OH-terminated amorphous SiO2 (4.1 OH nm⁻²), reaction C3H9Si* + NH3 → C3H11NSi + H* at a full inhibitor layer of (dimethylamino)trimethylsilane (bound by SiMe3(NMe2) + H* → SiC3H9* + C2H7N; 2.8 per nm²), surface cell area 1.45 nm² by ωB97M-V//r2SCAN+rVV10 (remark: r2SCAN+rVV10 missed its lab check on layers' densities and losses; one patch of a glass that a learned potential made; the slab has a lower form) -> E_TS − E_IS, with the adsorbed state as initial state (IS) 1.30 eV, ΔE_TS (vs. separated reactants) 0.94 eV, ΔE_rxn (separated reactants → adsorbed products) 0.34 eV, reaction energy including product desorption, relative to the separated reactants 1.10 eV, desorption energy of the gaseous by-product 0.77 eV
H-Si(110) surface with each top Si atom singly terminated, etch step (*Si)(*SiH)SiF2 + HF(g) → (*Si)SiF3 + *SiH2 (HF breaking the Si-Si chain bond; once the site has reacted with 1 HF), cell area 1.25 nm² by HSE06-D3(BJ)//r2SCAN+rVV10 with a CCSD(T) cluster correction (remark: r2SCAN+rVV10 missed its lab check on barriers) -> E(TS) − E(adsorbed reactants) 1.60 eV, transition state energy E_TS referenced to the free reactants 1.37 eV, activation energy of the reverse reaction 2.01 eV